Crystal	Space group	Case	Theory	Remark	Result	observed
Bi2MgSnO6	R3, no. 146	-	HSEsol	-	net magnetic moment 0.0 μB/atom	-
Ti6Zn5In	Immm, no. 71	-	r2SCAN meta-GGA	-	volume 16 Å³/atom	-
Ti3MnB4(112) slab	Pmmm, no. 47	-	r2SCAN meta-GGA	-	surface energy 3.0 J/m2	-
MgCd2Te3(010) slab	Imm2, no. 44	-	r²SCAN+rVV10	-	surface energy 0.4 J/m2	-
Pm6CdIn5	Immm, no. 71	-	r2SCAN meta-GGA	-	shear modulus 26 GPa; Young's modulus 67 GPa	-
Sr8Bi4H2O	I4/mmm, no. 139	-	r2SCAN meta-GGA	-	formation energy -1.3 eV/atom	-
Y6RuSe5(131) slab	C2/m, no. 12	-	r2SCAN meta-GGA	-	work function 2.9 eV	-
2H-SiC	P63mc	-	HSE06 hybrid DFT	-	computed least direct gap 5.06 eV	SiC (3C, F-43m): smallest direct gap 6.0 eV (298 K)
TiNb3N4(110) slab	Pm-3m, no. 221	-	r2SCAN meta-GGA	perhaps lowered by a distortion	surface energy 1.8 J/m2	-
BaAg2SiS4	I-42m	(100) surface	r²SCAN+rVV10	-	ionization energy 5.2 eV	-
Y2SiP	Cmcm, no. 63	-	Meep, on r²SCAN+rVV10	-	wire-grid extinction ratio at 193 nm 21.2 dB; wire-grid transmittance at 193 nm 29 %	-
Sr2IrO5(001) slab	Pnma, no. 62	-	r2SCAN meta-GGA	-	ionization energy 3.7 eV	-
Ni3RhGa4	P4/mmm	-	r²SCAN, from the Fermi surface	-	mean plasma frequency 5.46 eV	-
triclinic magnesium pyrovanadate	-	-	r2SCAN meta-GGA	-	density 3.28 g/cm³; energy above competing phases 9 meV/atom; cohesive energy 5.74 eV/atom	density 3.26 g/cm³ (triclinic, calculated from X-ray cell)
Na3AlF6	P21/c	(11-3) surface	r²SCAN+rVV10	-	surface energy 0.7 J/m2	-
K3LiIrO4	C2/c	-	r2SCAN meta-GGA	-	density 4.31 g/cm³; energy above competing phases -40 meV/atom; cohesive energy 4.03 eV/atom	-
ordered Mg0.2Zn0.8Te	I-4, no. 82	temperature: 900, bands: hse06, carriers: electrons, doping: 19	AMSET without the carriers' screening of phonons (r²SCAN's bands fitted to HSE06's, with spin-orbit coupling)	-	share of polar phonons in the pure crystal's scattering of electrons at 900 K 91 %; rate at which polar phonons scatter electrons in the pure crystal at 900 K 82.3 per ps; Seebeck coefficient with 10¹⁹ electrons per cm³ at 900 K by AMSET -210 μV/K	-
K4CdP2	R-3m, no. 166	-	HSE06 hybrid DFT	-	formation energy -0.4 eV/atom	-
B2F4 (diboron tetrafluoride)	P21/c, no. 14	-	rev-vdW-DF2	-	density 1.98 g/cm³; energy above competing phases 122 meV/atom	density 1.92 g/cm³ (monoclinic, calculated from crystal structure)
Y3InN2	P63/mmc, no. 194	-	isotropic Eliashberg theory in r²SCAN	-	superconducting temperature by isotropic Eliashberg theory 1.3 K	-
BaAg4Te3	Cmcm, no. 63	-	HSE06 hybrid DFT	-	computed band gap 0.9 eV	-
SbTe2Se6	C2/m, no. 12	-	r²SCAN+rVV10, for the best-conducting or the mean polarisation	-	photon energy at which transitions between bands give an ε2 of 1 for the best-conducting or the mean polarisation 0.33 eV	-
BaHfSi3O9	P-6c2, no. 188	-	r2SCAN meta-GGA	-	net magnetic moment 0.0 μB/atom	-
ordered Hf1.5Zr0.5N(102) slab	Pm, no. 6	-	r2SCAN meta-GGA	-	surface energy 2.3 J/m2	-